First-principles data

According to harmonic transition-state theory on optB88-vdW//rev-vdW-DF2, HCHO(ads) → HCO(ads) + H(ads) on NiSi(111) with mixed Ni/Si termination (remark: the same calculation in rev-vdW-DF2 missed its lab check on barriers) has a log10 of the forward rate coefficient in s⁻¹ at 200 °C of 4.1, a log10 of the forward rate coefficient in s⁻¹ at 300 °C of 5.6, a log10 of the forward rate coefficient in s⁻¹ at 400 °C of 6.7, a base-10 logarithm of the per-site reverse rate constant in s⁻¹ at 300 °C and unit coverages of 4.4 and a common logarithm of the reaction probability per molecule striking the surface from the gas at 300 °C of 0.0.
At the ωB97M-V/SMD//B3LYP-D4 with no outer waters level, the aqueous conversion of [MoO2(C2O4)(H2O)2] (distorted octahedral, singlet, ligand bound by 2 carboxyl O) to [MoO2(C2HO4)(OH)(H2O)] (octahedral, singlet, ligand bound by 2 carboxyl O, protonated at carboxyl O) (balanced by liquid water; ligand, in any protonation state: oxalate) (remark: not checked against measurements) shows a ΔG° at 25 °C of -8.0 kJ mol⁻¹.
According to transition-state theory on rev-vdW-DF2//r2SCAN+rVV10, the reaction SiCl4(g) → SiCl3* + Cl* (dissociative adsorption; SiCl3 goes to the Ge atom and Cl to the Si atom) at neighbouring atoms of two dimers in one row (bare Si and bare Ge) on otherwise H-covered Si(001)-2×1 (2.36 nm² cell) (remark: r2SCAN+rVV10 missed its lab check on barriers) has a log₁₀ of the rate of crossing the barrier from the gas, per free site, in s⁻¹, at p = 1 Torr and T = 400 °C of 2.4, a log₁₀ of the rate of crossing the barrier from the gas, per free site, in s⁻¹, at p = 1 Torr and T = 600 °C of 2.4, a log₁₀ of the rate of crossing the barrier from the gas, per free site, in s⁻¹, at p = 1 Torr and T = 800 °C of 2.4, a log₁₀ of the rate of crossing the barrier from the gas, per free site, in s⁻¹, at p = 1 Torr and T = 1000 °C of 2.4, a log10[k(400 °C)/s⁻¹], starting from the adsorbed state of 11.0 and a log10[k(600 °C)/s⁻¹], starting from the adsorbed state of 11.3.
According to PBEsol on rescaled r2SCAN geometries, O at an interstitial site (O_i) in cobalt monoaluminide (Pm-3m) (in equilibrium with H2O and H2 at 1 bar each, compound phases excluded) (remark: not checked against measurements; run without spin, though r2SCAN would give the crystal moments) has a log₁₀ ceq (dissolved O atoms per host atom, T = 100 °C) of -33.3, a log₁₀ ceq (dissolved O atoms per host atom, T = 400 °C) of -19.1 and a log₁₀ ceq (dissolved O atoms per host atom, T = 800 °C) of -12.4.
At the rev-vdW-DF2 level, N2H4 adsorbed on TiN(111) with a full monolayer of O at the next N lattice sites and 1/3 ML H bonded to the O (coverage 1.08 × 10¹⁴ cm⁻², molecular state) (remark: not checked against measurements; an idealized termination; at best metastable, as a reacted form is lower in r2SCAN+rVV10) shows an adsorption energy, defined as E(adsorbate/surface) − E(surface) − E(free adsorbate) of -0.85 eV.
At the a collision-limit estimate on PBE0-D3(BJ) level, the gas-phase reaction Hf(NH2)3(NMe2) → Hf(NH2)2(NMe2) + NH2 (remark: not checked against measurements; a structure keeps a stray imaginary mode) shows an upper limit of log10 k∞ (k∞ in s⁻¹) at 200 °C of -28.6, an upper limit of log10 k∞ (k∞ in s⁻¹) at 300 °C of -20.5 and an upper limit of log10 k∞ (k∞ in s⁻¹) at 400 °C of -14.8.
At the PBE0-D3(BJ)//ωB97X-D3(BJ) level, the prereaction complex for the addition MoO2I2(g) + CH3OH(g) → Mo(OHCH2O)(OH)I2(g) (singlet state) (remark: not checked against measurements) shows a relative enthalpy at 298 K (vs. separated reactants) of -29.8 kJ mol⁻¹.
At the r2SCAN+rVV10 level, wurtzite CdS, 180° domain wall, (10-10) wall plane (IDB* zigzag inversion domain boundary, -3% biaxial strain perpendicular to the c axis) (remark: not checked against measurements) shows a σDW of 147 mJ/m², a Peierls energy barrier for one-step translation of the whole domain wall of 246.3 mJ/m², a lattice depinning field of the domain wall moving as a whole, 0 K of 24 MV/cm and a domain-to-domain polarization change, ΔP of 119.0 μC/cm².
At the PBEsol on HSE06 geometries level, the model's 56 O atoms bonded to three Ga in the β-Ga2O3 in a stack of amorphous Al2O3 on (-201) β-Ga2O3 (remark: atoms' shifts narrowly missed their lab check; one small model of the interface; the glass has partly ordered) shows a mean initial-state O 1s binding-energy shift (relative to the mean line inside the β-Ga2O3) of -0.15 eV, a lowest initial-state O 1s binding-energy shift (relative to the mean line inside the β-Ga2O3) of -0.46 eV and a highest initial-state O 1s binding-energy shift (relative to the mean line inside the β-Ga2O3) of 0.14 eV.
According to r2SCAN+rVV10, a neutral Be atom on Al's site in AlN(10-10) clean surface (1.23 nm² supercell) (remark: a carrier lies partly on the slab's underside; includes a rearrangement of the surface) has an average bond length between Be in the second atomic layer and its host neighbors of 1.67 Å and a mean length of the Be atom's bonds to the host (in the fourth atomic layer) of 1.72 Å.
At the HSE06 ΔSCF on r2SCAN+rVV10 geometries level, a Cl atom (in Cl2HSi; bonded to Si, and to Zr of the surface; one of 2 alike) of reacted SiHCl3 (split into Cl2HSi (on O and Zr) and Cl (on Zr)) on clean (-111)-oriented monoclinic ZrO2 surface (adsorbate coverage of 0.75 per nm²) (remark: not checked against measurements; other products may be lower) shows a Cl 2p3/2 core-electron binding energy shift (ΔCEBE) relative to Cl bound to Si in an isolated SiHCl3 molecule of -1.01 eV.
According to HSE06 on r2SCAN+rVV10 geometries, tetragonal (P42/nmc) HfO2 with Ti on 6.25% of the cation sites (clamped to the polar phase's (001) plane at 0% biaxial strain, in its own lowest orientation, one quasi-random Hf30Ti2O64 cell) (remark: not checked against measurements; the tetragonal cell is distorted, and is tetragonal only on average) has a calculated electronic band gap (counting any defect levels) of 5.1 eV.